First-principles data

| Formula | Symmetry | Case | Functional | Remark | Result |
|---|---|---|---|---|---|
| Mg6SeSTe4 | Cm | - | rMS-RPBEl | - | volume 31 Å³/atom |
| zirconium tantalum germanide Zr2TaGe2 | No. 127 | - | r2SCAN | - | density 9.198 g/cm³; mean distance to the nearest neighbour 2.656 Å; lattice constant a 6.967 Å; lattice constant c 3.784 Å; mean distance from Zr to its 6 nearest neighbours 2.804 Å |
| tungsten arsenide WAs2 | No. 12 | yttrium replacing tungsten (Y_W), 1 in 12 | SG4 | doubtful: it includes the strain energy of another functional's geometry | substitution energy -1.2 eV |
| ZrTiN2 | P4mm | - | rMS-RPBEl | - | density of states within about 0.4 eV of the Fermi level 0.389 states/eV per atom |
| NbW2MoS8 | Imm2 | Sb substituting for W, 1 in 4 | rVV10 | - | density of states within about 0.4 eV of the Fermi level 0.414 states/eV per atom |
| cadmium mercury oxide Cd2HgO3 | No. 166 | (11-20) face, 3.4 Å film | HSE06 | - | electron affinity 3.7 eV |
| CaMg2Cu2 | I4/mmm | (100) surface, 8.3 Å film | r2SCAN | - | work function 3.6 eV |
| Co-Sn compound CoSn4 | No. 142 | (001) face, 17.3 Å film | LDA | doubtful | density of states within about 0.2 eV of the Fermi level 0.584 states/eV per atom |
| strontium zinc antimonide SrZn3Sb3 | No. 148 | - | mBEEF | doubtful | density of states within about 0.4 eV of the Fermi level 0.370 states/eV per atom |
| Al1 As2 B2 P1 | No. 44 | - | PBEsol | without LO-TO splitting | highest zone-center phonon 708 cm-1 |
| Ni2CuSn4 | R-3m | - | PBEsol | - | elastic constant C33 168.4 GPa; elastic constant C44 56.10 GPa; Poisson's ratio (Hill average) 0.302; longitudinal speed of sound in a polycrystal 4.406 km/s; transverse speed of sound in a polycrystal 2.348 km/s; elastic Debye temperature 296.0 K |
| Ag2 Ba1 S2 Si1 Te2 | No. 5 | (100) face, 7.1 Å film | HSE12s | - | calculated band gap 2.7 eV |